Within r2SCAN ΔSCF on r2SCAN+rVV10 geometries, a C atom (in C12H31GaN3; bonded to 3 H and C; C-C 1.53 Å; one of 5 alike) of reacted Ga(NEt2)3 (turned into C12H31GaN3 (with H from the slab, on O)) on (101) surface of α-cristobalite SiO2 with a single-silanol density of 4.9 nm⁻² (θ = 0.61 nm⁻²) (remark: its lab check passed, but had no case like this; other products may be lower) is found to have a binding energy E_b of the carbon 1s level with respect to the vacuum level of the surface without adsorbates (calibrated to one measured line) of 290.35 eV.